According to GGA-PBEsol, Al1 La1 S2 in No. 31 has a ⟨ε∞⟩ of 13.51 and a n_avg (long-wavelength limit, mean over directions) of 3.676. At the SOGGA11 level, CsNa2SbSe2S2 in Fmm2 shows a ⟨ε∞⟩ of 3.704 and a n_avg (long-wavelength limit, mean over directions) of 1.924. According to r²SCAN, Cl6 Cs1 Li4 Rb1 in No. 12 has a ⟨ε∞⟩ of 2.568 and a n_avg (long-wavelength limit, mean over directions) of 1.603. According to r²SCAN, Cd1 Ge1 Se4 Zn1 in No. 82 (+2.4% uniaxial strain along [100]) (remark: doubtful) has a ⟨ε∞⟩ of 6.959 and a n_avg (long-wavelength limit, mean over directions) of 2.638. At the r2SCAN+D3(BJ)-ATM level, Ba3 O1 S1 Se3 Si1 in No. 8 shows a ⟨ε∞⟩ of 4.637 and a n_avg (long-wavelength limit, mean over directions) of 2.153. At the GGA-PBEsol level, As1 Au1 K1 Rb1 in No. 40 (remark: doubtful) shows a ⟨ε∞⟩ of 7.293 and a n_avg (long-wavelength limit, mean over directions) of 2.701. According to GGA-PBEsol, H4 S2 Sc4 Se1 Te1 in No. 12 (remark: doubtful) has a ⟨ε∞⟩ of 12.97 and a n_avg (long-wavelength limit, mean over directions) of 3.601. At the GGA-PBEsol level, Ga2AlBP4 in R3m (-1.5% biaxial strain in the (11-20) plane) (remark: doubtful) shows a ⟨ε∞⟩ of 10.15 and a n_avg (long-wavelength limit, mean over directions) of 3.185. At the r²SCAN level, Na2 Sc1 Se4 Y1 in No. 10 shows a ⟨ε∞⟩ of 5.811 and a n_avg (long-wavelength limit, mean over directions) of 2.410. At the r²SCAN level, C6 In1 Lu3 N12 in No. 146 shows a ⟨ε∞⟩ of 3.673, a n_avg (long-wavelength limit, mean over directions) of 1.917 and a Δn (ne − no) of 0.551. At the r²SCAN level, Mg1 S3 Te1 Zn3 in No. 38 shows a ⟨ε∞⟩ of 5.566 and a n_avg (long-wavelength limit, mean over directions) of 2.359. According to r2SCAN+D4, Ba2 F1 N1 in No. 166 (at 8 GPa) (remark: doubtful) has a ⟨ε∞⟩ of 5.159 and a n_avg (long-wavelength limit, mean over directions) of 2.271.